Simulation summary

r2SCAN run on Nb4MoGe3(101) (I4/mcm), 11.3 Å film finished: workfunction = 4.1 eV
HSE06 run on LaSc2Ga2(100) (I4/mmm), 4.4 Å film finished: workfunction = 2.7 eV
r2SCAN run on copper germanium telluride (Cu2GeTe3), thin (010)-oriented layer, about 13 Å thick, with Se for the outermost Te finished: workfunction = 4.7 eV
PBEsol run on Ti2AgAl3(11-20) (P3m1), 7.3 Å film finished: workfunction = 3.9 eV
HSE06 run on TaPd(100) (P4/nmm), 4.9 Å film finished: workfunction = 4.1 eV
v2-sregTM run on Ta3WMo2(100) (Cmmm), 11.5 Å film finished: workfunction = 4.8 eV
AM05 run on Ni3AuZn2(101) (P4/mmm), 8.0 Å film finished: workfunction = 3.9 eV
r2SCAN run on RuIr4Co3 (P4/mmm), (110) surface, 9.3 Å film (remark: doubtful) finished: workfunction = 5.0 eV
r2SCAN run on PdNi2 (P-3m1), (10-10) surface, 4.5 Å film finished: workfunction = 4.7 eV
PBEsol run on Hf2Si, (10-10) film, about 12 Å thick, with Ti for the outermost Hf finished: workfunction = 3.9 eV
PBEsol run on YAuIn(10-10) (P-62m), 19.8 Å film finished: workfunction = 3.6 eV
r2SCAN+SOC run on AuPd2InSn2 (P-3m1), (10-10) surface, 15.9 Å film (remark: doubtful: the cells may differ in a second way, such as a distortion that only some of them made, so their differences needn't come from the stated change) finished: workfunction = 4.7 eV
r2SCAN run on Pt5Cu(100) (C2/m), 17.4 Å film finished: workfunction = 5.8 eV
r2SCAN+SOC run on Rb2WBr6(111) (Fm-3m), 17.9 Å film finished: workfunction = 4.3 eV
PBEsol run on Ti3Rh2Pd (P4/mmm), (110) surface, 6.1 Å film finished: workfunction = 4.3 eV
r2SCAN+rVV10 run on AcSbOSe2 (P4/nmm), 2D sheet, 2 layers finished: workfunction = 5.2 eV
rev-vdW-DF2 run on Nb6WRh(100) (I4/mmm), 6.8 Å film finished: workfunction = 4.8 eV
HISS+SOC run on VIr2Al8(001) (Immm), 5.5 Å film finished: workfunction = 4.5 eV
r2SCAN run on Zn2WMoN4 (P-6m2), (11-20) surface, 4.3 Å film finished: workfunction = 4.1 eV
r2SCAN run on Hf2NbCN2 (I4mm), (110) surface, 6.7 Å film finished: workfunction = 2.7 eV
r2SCAN run on ScIrBi(110) (F-43m), 4.5 Å film finished: workfunction = 3.9 eV
LDA run on GeSeTe (C2/m), 2D sheet, 1 layer finished: workfunction = 4.9 eV
PBEsol+D3(BJ) run on Ba2Ag (I4/mmm), (101) surface, 11.7 Å film finished: workfunction = 2.4 eV
PBEsol run on MgLaPt4Al2(11-20) (R-3m), 10.7 Å film finished: workfunction = 4.2 eV
r2SCAN run on CoCuSn2(11-20) (P-6m2), 10.0 Å film (remark: doubtful) finished: workfunction = 4.6 eV
r2SCAN+SOC run on Y3ZnGa3Ge2(10-10) (P-62m), 12.2 Å film finished: workfunction = 3.0 eV
PBEsol run on RbNdO2(11-20) (R-3m), 3.6 Å film (remark: doubtful: the run may have ended in a false, metastable or unconverged electronic or spin state) finished: workfunction = 1.6 eV
PBEsol run on tungsten dioxide (WO2) (Fm-3m), (110) face, 5.2 Å film finished: workfunction = 4.1 eV; vs experiment: WO2 (P21/c): work function 4.95 eV
r2SCAN run on Pb6Se5 (C2/m), (010) surface, 19.0 Å film finished: workfunction = 4.2 eV
PBEsol run on Ni3Cu2(10-11) (R-3m), 6.4 Å film finished: workfunction = 4.8 eV
optB86b-vdW run on ZrAgAl, thin (001)-oriented layer, about 11 Å thick (on the ordered crystal's own axes) finished: workfunction = 4.2 eV
WC run on VMoTaO6(001) (P-42_1m), 17.1 Å film finished: workfunction = 4.2 eV